First-principles data

SnB2O3Cl2 (P31m); rVV10; formation energy from the elements -1.71 eV/atom
Al2PSb (R-3m); r2SCAN meta-GGA (remark: doubtful: it includes the strain energy of another functional's geometry); formation energy from the elements -0.14 eV/atom
Cd4Cu (I4/mmm); HSE06 hybrid DFT; formation energy from the elements 0.01 eV/atom
K2SnBrI3 (Immm); PET-OMat-S (machine-learned potential); formation energy from the elements -1.21 eV/atom
Hf3NbPd8 (Immm); vdW-DF (remark: doubtful: it includes the strain energy of another functional's geometry); formation energy from the elements -0.65 eV/atom
La2Pd2PBiO2 (P4mm); r2SCAN meta-GGA; formation energy from the elements -1.99 eV/atom
antiperovskite Sc3BPb; DFT (PBEsol); formation energy from the elements -0.55 eV/atom
Sr2Zn3Al5 (P-4m2); r²SCAN+rVV10; formation energy from the elements -0.28 eV/atom
TiNbCN (Pmm2); AM05 (remark: doubtful: it includes the strain energy of another functional's geometry); formation energy from the elements -0.73 eV/atom
BaCuGa2 (R-3m); r2SCAN meta-GGA; formation energy from the elements -0.36 eV/atom
Li4Co (I4/m); DFT (PBEsol); formation energy from the elements 0.24 eV/atom
SrNi2P2 (I4/mmm); HSE06 hybrid DFT (remark: doubtful: it includes the strain energy of another functional's geometry); formation energy from the elements -0.79 eV/atom
BaPtO3 (Cmcm); r2SCAN meta-GGA; formation energy from the elements -1.61 eV/atom
AlGa3SnSb2Te (Cm); PET-OMAD-S (machine-learned potential); formation energy from the elements -0.12 eV/atom
SnSi8C (R3m); PET-OMat-S (machine-learned potential); formation energy from the elements 0.28 eV/atom
SrLuAgSe3 (C2/m); r2SCAN meta-GGA; formation energy from the elements -1.70 eV/atom
SbTe2Se3 (Pm); r²SCAN+SOC; formation energy from the elements -0.03 eV/atom
Ti3NbMoAl (I4/mmm); HSE06 hybrid DFT; formation energy from the elements -0.14 eV/atom
AlLaSn (I4/mmm); MS-PBEl (remark: doubtful: it includes the strain energy of another functional's geometry); formation energy from the elements -0.61 eV/atom
Sr3Ca5N4Se (Cm); DFT (PBEsol); formation energy from the elements -0.91 eV/atom
Zr8Co2NiPd (P422); HSE06 hybrid DFT; formation energy from the elements -0.20 eV/atom
Ca2Mg4Pd3Pt (Amm2); PET-OMat-S (machine-learned potential); formation energy from the elements -0.64 eV/atom
LaNiAs (P63/mmc); TM; formation energy from the elements -1.11 eV/atom
Er2In2S (R-3m); DFT (PBEsol); formation energy from the elements -0.96 eV/atom